{"compound": "phosphosilicate glass (PSG) with P:Si = 1:8 (Si32P4O74 model)", "system": "reaction P-O + H2 → P-H + H-O of one molecule with one P-O bond, one scissile bond (1.58 Å, chosen for a low TS), attacked P center bound to 4 O, leaving-group O to 1 P and 1 Si at 143° to the scissile bond", "method": "transition-state theory on r2SCAN+rVV10", "remark": "not checked against measurements; the glass is a bond-switching model; may be several orders of magnitude too high; the highest of 2 saddles; the H passes by way of another atom; a higher saddle may lie on the way; no tunnelling or back reaction", "common logarithm of the rate constant in s⁻¹ at T = 25 °C, given a molecule neighboring the bond": -23.3, "common logarithm of the rate per bond in s⁻¹ at sorption equilibrium with 1 bar of gas at 25 °C": -28.9}
{"compound": "SiH2I2/t-WSi2(112) (Si-terminated)", "method": "rev-vdW-DF2", "longest I–Si bond in the adsorbed species [Å]": 2.47, "d_Si–H of the adsorbed species [Å]": 1.49}
{"compound": "gaseous [(InBr3)2]⁺", "system": "doublet, rearranged, cation of: indium tribromide dimer", "method": "ωB97X-D3(BJ)", "lowest integrated spin density on a single Br atom (Hirshfeld partitioning)": 0.00, "most positive spin population of an individual bromine atom from Hirshfeld analysis": 0.55}
{"compound": "Zr at the coincidence interface of Cu(111) with Ti-terminated TiN(111)", "system": "one solute atom per 0.66 nm², matched at 4:3 surface cells, rotated by 30°, TiN strained by -2.4% and -2.4%", "method": "RPBE", "remark": "the same calculation in r2SCAN missed its lab check; an idealized interface, with no sites tried inside the TiN; the conductor would break within itself first", "Rice-Wang change in work of separation per solute atom, solute on the TiN fracture surface (negative if embrittling) [eV]": 0.75}
{"compound": "L12 Zr3Al", "system": "no grain boundaries, completely diffuse surface scattering, orientation average", "method": "PBEsol + a Boltzmann size-effect model", "remark": "not checked against measurements; its bulk resistivity comes from a calculation that missed its lab check", "resistivity of a 5 nm wide square wire at 295 K [μΩ·cm]": 58.6, "resistivity of a 10 nm wide square wire at 295 K [μΩ·cm]": 44.2, "resistivity of a 20 nm wide square wire at 295 K [μΩ·cm]": 37.3, "resistivity of a 50 nm wide square wire at 295 K [μΩ·cm]": 33.4}
{"compound": "C at the Rh/TiN coincidence phase boundary with (111) planes facing each other and N-terminated TiN", "system": "1.00 nm² of interface per solute atom, surface cell ratio 16:13, relative rotation 13.9°, residual TiN strain -0.4% / -0.4%", "method": "PBEsol", "remark": "the same calculation in r2SCAN missed its lab check; an idealized interface, with no sites tried inside the TiN", "Rice-Wang ΔW_sep per solute, solute retained on the cleaved Rh surface (< 0 embrittling) [eV]": -0.59}
{"compound": "interstitial O in amorphous In-Ga-Zn oxide (In:Ga:Zn = 4:1:1)", "system": "at a site where it rests at charge 0 as a peroxide ion, with O bonded to In at 2.12 Å, In at 2.29 Å, and O bonded to Ga at 2.07 Å, In at 2.17 Å, In at 2.49 Å, Fermi level at the conduction band minimum, against ½O2", "method": "r2SCAN", "remark": "a learned potential made the glass; not checked against measurements, and a related check on crystals missed; one site in one model; includes a lasting rearrangement of the glass", "E_form, charge state -2 [eV]": -0.66}
{"compound": "In-Ga-Zn oxide (amorphous, 1:4:1 metal atomic ratio)", "system": "O atom (of those within 4 Å) whose 1s level changes most at an O vacancy (charge 0)", "method": "LAK on r2SCAN geometries", "remark": "such values missed their lab check; a learned potential made the glass; some sites include a lasting rearrangement of the glass", "site-averaged magnitude of C_Q for ¹⁷O (8 sites) [MHz]": 4.62, "minimum absolute nuclear quadrupole coupling constant C_Q of oxygen-17 among 8 sites [MHz]": 2.50, "highest absolute value of C_Q(¹⁷O) across 8 sites [MHz]": 6.75, "standard deviation (1σ) of the magnitude of the ¹⁷O quadrupolar coupling constant C_Q over 8 sites [MHz]": 1.29}
{"compound": "bare Mo(110) surface", "system": "ordered monolayer of the amine C4H11N (R-NH2 → RNH2*, R = butyl), 4.77 molecules/nm², 1 per cell", "method": "r2SCAN+rVV10 on rev-vdW-DF2 geometries", "remark": "this kind of calculation missed its lab check; such changes were mostly too negative", "work function change upon coating [eV]": -2.76}
{"compound": "gaseous B(NMe2)", "system": "name: (dimethylamido)boron", "method": "ωB97X-D3(BJ)", "net atomic charge of boron in the Hirshfeld scheme [e]": -0.08, "net Hirshfeld charge on the dimethylamide ligand [e]": 0.08}
{"compound": "amorphous In-Ga mixed oxide with a molar In-to-Ga ratio of 3:1", "system": "In atom (bonded to 6 O; 3.19 Å from the defect) at interstitial H (charge -1; as a hydroxyl; nearest metals In at 2.6 Å, In at 2.6 Å, In at 3.2 Å, Ga at 3.2 Å and In at 3.3 Å)", "method": "r2SCAN", "remark": "not checked against measurements; a learned potential made the glass; it may ionize in a larger cell; metals trap two of the electrons, and in HSE06 such forms are almost never as stable as charge +1; without the cell's charged background, about 0.2 eV higher per unit of positive charge; with the core hole its sign may differ", "In 1s XPS binding energy shift (initial-state approximation) referenced to the mean of all In sites in the defect-free film [eV]": 0.42, "change in the atom's initial-state In 1s binding energy on introducing the defect [eV]": -0.01}
{"compound": "am-InGaZnO4", "system": "Ga atom (bonded to 4 O at 1.80 to 1.90 Å), pristine structure from quench run 8", "method": "LAK on r2SCAN geometries", "remark": "such values missed their lab check; a learned potential made the glass", "C_Q(⁷¹Ga) [MHz]": 22.6}
{"compound": "AsH3 adsorbed on bare NiAl(110)", "system": "coverage 1.08 per nm², intact", "method": "vdW-DF2", "remark": "the same calculation in r2SCAN+rVV10 missed its lab check; at best metastable, as a reacted form is lower in r2SCAN+rVV10", "energy of adsorption, negative when adsorption is favorable [eV]": -0.16}
{"compound": "gas-phase reaction Zr(NMe2)3(acac) → Zr(NMe2)3 + acac", "system": "acac: acetylacetonato", "method": "ωB97M(2)//PBE0-D3(BJ)", "remark": "not checked against measurements", "bond-breaking enthalpy at 298 K [kJ mol⁻¹]": 511.8}
{"compound": "zircon-type HfSiO4", "system": "sulfur substituting for oxygen, μ_i = μ_i(pure element) for every species", "method": "HSE06", "remark": "not checked against measurements", "midgap formation energy [eV]": 5.58, "ground-state defect charge for E_F − E_V = E_g/2 [e]": 0.00, "formation energy at the VBM for charge state +4 [eV]": -0.69, "formation energy at the VBM for charge state +2 [eV]": 2.04, "formation energy at the VBM for charge state 0 [eV]": 5.58, "formation energy at the VBM for charge state -2 [eV]": 17.81}
{"compound": "clean monoclinic HfO2(-111) surface", "system": "surface Hf atom (bonded to 6 O, and to O of the adsorbate; 0.8 Å below the adsorbate-free surface's top heavy atom; one of 2 alike) beside reacted H2O2 (split into HO2 (on Hf) and H (on O)), coverage 0.76 × 10¹⁴ cm⁻²", "method": "HSE06 ΔSCF on r2SCAN+rVV10 geometries", "remark": "its lab check passed, but had no case like this; other products may be lower; less sure for a transition metal in a compound", "ΔBE(Hf 4f7/2) vs. the substrate peak [eV]": -0.05}